Compound & Space group & System & Method & Result \\
\hline
Hf2CoNi2Si4 & Imm2 & at 2.5 GPa & GGA-PBE & longest distance from Co to its first shell of neighbours 2.605 Å; change in volume -2.000 % \\
CoFePt$_{2}$Ni$_{4}$ & No. 47 & - & LDA & longest distance from Co to its first shell of neighbours 2.534 Å \\
Co$_{3}$NiSi$_{8}$ & No. 65 & -3% isotropic strain within the (001) plane & GGA-PBEsol & longest distance from Co to its first shell of neighbours 2.297 Å; strain normal to the (001) plane 2.507 % \\
Fe14CoNi & Cmmm & -1% biaxial strain in the (001) plane & GGA-PBE & longest distance from Co to its first shell of neighbours 2.453 Å; strain normal to the (001) plane 0.704 % \\
Fe$_{3}$RhCo$_{2}$ & No. 51 & ε_[001] = -0.8%, uniaxial & GGA-PBE & longest distance from Co to its first shell of neighbours 2.917 Å; mean transverse strain 0.326 % \\
CoNiCu2 & Pmm2 & +1.5% uniaxial strain along [001] & GGA-PBE & longest distance from Co to its first shell of neighbours 2.563 Å; mean transverse strain -0.437 % \\
monoclinic cobalt monogermanide & No. 12 & +0.8% isotropic strain within the (001) plane & LDA & longest distance from Co to its first shell of neighbours 2.659 Å; strain normal to the (001) plane -0.505 % \\
Fe2Co3PdNi2 & Pmm2 & - & GGA-PBE & longest distance from Co to its first shell of neighbours 2.610 Å \\
Co3Ir & Pmm2 & +2% biaxial strain in the (001) plane & GGA-PBE & longest distance from Co to its first shell of neighbours 2.662 Å; strain normal to the (001) plane -1.424 % \\
FeCoNi & Imm2 & +2% uniaxial strain along [100] & GGA-PBEsol & longest distance from Co to its first shell of neighbours 2.496 Å; mean transverse strain -0.646 % \\
FeCoPtNi & No. 47 & ε_[001] = -0.8%, uniaxial & GGA-PBEsol & longest distance from Co to its first shell of neighbours 2.570 Å \\
MnCoPdNi & No. 47 & +1% isotropic strain within the (001) plane & GGA-PBEsol & longest distance from Co to its first shell of neighbours 2.578 Å; strain normal to the (001) plane -0.972 % \\
CoRu$_{3}$Si$_{4}$ & No. 6 & ε_[100] = +0.75%, uniaxial & GGA-PBE & longest distance from Co to its first shell of neighbours 2.433 Å; mean transverse strain -0.255 % \\
CoNiAu$_{2}$Sn$_{4}$ & No. 12 & -3% isotropic strain within the (001) plane & r²SCAN & longest distance from Co to its first shell of neighbours 2.632 Å; strain normal to the (001) plane 3.871 % \\
monoclinic cobalt diantimonide & No. 14 & ε_[100] = -2.4%, uniaxial & GGA-PBEsol & longest distance from Co to its first shell of neighbours 2.575 Å; mean transverse strain 0.727 % \\
V$_{2}$Co$_{3}$Cu$_{3}$ & No. 12 & ε_[001] = -3%, uniaxial & GGA-PBEsol & longest distance from Co to its first shell of neighbours 2.627 Å \\